Simulation summary

optB88-vdW on rev-vdW-DF2 geometries gives an ordered monolayer of the thiol C10H5F17S (R-SH → RS* + H*, R = 1H,1H,2H,2H-perfluorodecyl, H* on a surface anion) on bare (111) surface of Cu2O (1.61 × 10¹⁴ molecules/cm², 1 per cell) (remark: this kind of calculation missed its lab check; such changes were mostly too negative; a non-stoichiometric surface may be more stable; includes a rearrangement of the surface) a vacuum level shift ΔE_vac on coating, excluding band bending of -0.46 eV. rev-vdW-DF2 gives an ordered monolayer of the thiol C10H5F17S (R-SH → RS* + ½ H2, R = 1H,1H,2H,2H-perfluorodecyl) on clean Cu(100) (2.63 × 10¹⁴ molecules/cm², 1 per cell) (remark: this kind of calculation missed its lab check; without the metal adatoms that real thiolates bind; such changes were mostly too negative) a work function change upon coating of -0.94 eV. r2SCAN+rVV10 on rev-vdW-DF2 geometries gives an ordered monolayer of the phosphonic acid C8H19O3P (R-PO(OH)2 → RPO3* + H2, R = octyl) on clean W(110) (3.54 × 10¹⁴ molecules/cm², 1 per cell) (remark: this kind of calculation missed its lab check; such changes were mostly too negative) a work function change upon coating of -1.69 eV. optB88-vdW on rev-vdW-DF2 geometries gives an ordered monolayer of the phosphonic acid C12H11O3P (R-PO(OH)2 → RPO3H* + H*, R = biphenyl-4-yl, H* on a surface anion) on clean (001) surface of monoclinic WO3 (3.69 × 10¹⁴ molecules/cm², 2 per cell) (remark: this kind of calculation missed its lab check; such changes were mostly too negative; protons moved, so the layer isn't quite the equation's product) a vacuum level shift ΔE_vac on coating, excluding band bending of -2.21 eV. rev-vdW-DF2 predicts that an ordered monolayer of the thiol C11H22S (R-SH → RS* + H*, R = undec-10-enyl, H* on a surface anion) on pristine α-Al2O3(0001) (3.41 × 10¹⁴ molecules/cm², 2 per cell) (remark: this kind of calculation missed its lab check; such changes were mostly too negative) has a vacuum level shift ΔE_vac on coating, excluding band bending of 1.30 eV. r2SCAN+rVV10 on rev-vdW-DF2 geometries predicts that an ordered monolayer of the phosphonic acid C4H11O3P (R-PO(OH)2 → RPO3H* + ½ H2, R = butyl) on clean Mo(110) (4.77 × 10¹⁴ molecules/cm², 1 per cell) (remark: this kind of calculation missed its lab check; such changes were mostly too negative) has a work function change upon coating of -2.84 eV. r2SCAN+rVV10 on rev-vdW-DF2 geometries gives an ordered monolayer of the thiol C4H10S (R-SH → RS* + ½ H2, R = butyl) on clean Ag(111) (4.63 × 10¹⁴ molecules/cm², 1 per cell) (remark: this kind of calculation missed its lab check; without the metal adatoms that real thiolates bind; such changes were mostly too negative) a work function change upon coating of -0.46 eV. r2SCAN+rVV10 on rev-vdW-DF2 geometries gives an ordered monolayer of the phosphonic acid C6H7O3P (R-PO(OH)2 → RPO3* + H2, R = phenyl) on bare Ru(0001) (4.54 molecules per nm², 2 per cell) (remark: this kind of calculation missed its lab check; such changes were mostly too negative) a work function change upon coating of -1.24 eV. rev-vdW-DF2 gives an ordered monolayer of the thiol C12H10S (R-SH → RS* + ½ H2, R = biphenyl-4-yl) on clean Pt(111) (3.75 × 10¹⁴ molecules/cm², 1 per cell) (remark: this kind of calculation missed its lab check; such changes were mostly too negative) a work function change upon coating of -2.00 eV. rev-vdW-DF2 predicts that an ordered monolayer of the carboxylic acid C5H10O2 (R-COOH → RCOO* + ½ H2, R = butyl) on clean Au(111) (4.58 × 10¹⁴ molecules/cm², 1 per cell) (remark: this kind of calculation missed its lab check; such changes were mostly too negative; without the herringbone reconstruction) has a work function change upon coating of -0.90 eV. rev-vdW-DF2 predicts that an ordered monolayer of the carboxylic acid C3H6O2 (R-COOH → RCOO* + H*, R = ethyl, H* on a surface anion) on clean (-111) surface of monoclinic ZrO2 (2.25 × 10¹⁴ molecules/cm², 1 per cell) (remark: this kind of calculation missed its lab check; such changes were mostly too negative) has a vacuum level shift ΔE_vac on coating, excluding band bending of -1.47 eV. r2SCAN+rVV10 on rev-vdW-DF2 geometries gives an ordered monolayer of the alkyne C12H5F17 (Si-H* + R-C≡CH → Si-CH=CHR*, R = 1H,1H,2H,2H-perfluorodecyl) on Si(111), with one H on each top Si atom (3.13 molecules per nm², 2 per cell) (remark: this kind of calculation missed its lab check; such changes were mostly too negative) a vacuum level shift ΔE_vac on coating, excluding band bending of 0.94 eV. optB88-vdW on rev-vdW-DF2 geometries predicts that an ordered monolayer of the phosphonic acid C11H25O4P (R-PO(OH)2 → RPO3H* + H*, R = 11-hydroxyundecyl, H* on a surface anion) on bare monoclinic HfO2(001) (2.53 molecules per nm², 2 per cell) (remark: this kind of calculation missed its lab check; such changes were mostly too negative; protons moved, so the layer isn't quite the equation's product; includes a rearrangement of the surface) has a vacuum level shift ΔE_vac on coating, excluding band bending of -1.47 eV. BEEF-vdW on rev-vdW-DF2 geometries gives an ordered monolayer of the thiol C12H10S (R-SH → RS* + H*, R = biphenyl-4-yl, H* on a surface anion) on bare anatase TiO2(101) slab (5.17 × 10¹⁴ molecules/cm², 2 per cell) (remark: this kind of calculation missed its lab check; such changes were mostly too negative) a vacuum level shift ΔE_vac on coating, excluding band bending of -1.02 eV. optB88-vdW on rev-vdW-DF2 geometries predicts that an ordered monolayer of the phosphonic acid C12H27O3P (R-PO(OH)2 → RPO3H* + ½ H2, R = dodecyl) on clean Ta(110) (5.21 × 10¹⁴ molecules/cm², 2 per cell) (remark: this kind of calculation missed its lab check; such changes were mostly too negative; noisy by about 0.05 eV) has a work function change upon coating of -2.69 eV. r2SCAN+rVV10 on rev-vdW-DF2 geometries predicts that an ordered monolayer of the phosphonic acid C18H39O3P (R-PO(OH)2 → RPO3* + H2, R = octadecyl) on bare (100) surface of TiN (4.48 × 10¹⁴ molecules/cm², 2 per cell) (remark: this kind of calculation missed its lab check; such changes were mostly too negative; includes a rearrangement of the surface) has a work function change upon coating of 0.84 eV. BEEF-vdW on rev-vdW-DF2 geometries gives an ordered monolayer of the amine C4H11N (R-NH2 → RNH2*, R = butyl) on clean Co(0001) (5.44 × 10¹⁴ molecules/cm², 2 per cell) (remark: this kind of calculation missed its lab check; such changes were mostly too negative) a work function change upon coating of -3.11 eV. r2SCAN+rVV10 on rev-vdW-DF2 geometries predicts that an ordered monolayer of the alkyne C6H10 (Ge-H* + R-C≡CH → Ge-CH=CHR*, R = butyl) on Ge(100)-(2×1):H with one H per dimer Ge (3.13 × 10¹⁴ molecules/cm², 1 per cell) (remark: this kind of calculation missed its lab check; such changes were mostly too negative) has a vacuum level shift ΔE_vac on coating, excluding band bending of -0.81 eV. rev-vdW-DF2 gives an ordered monolayer of the aminosilane C8H21NSi (O-H* + R-SiMe2(NMe2) → O-SiMe2R* + HNMe2, R = butyl) on α-quartz SiO2(0001) with 9.7 geminal silanols per nm² (1.95 molecules per nm², 2 per cell) (remark: this kind of calculation missed its lab check; such changes were mostly too negative) a vacuum level shift ΔE_vac on coating, excluding band bending of -0.85 eV.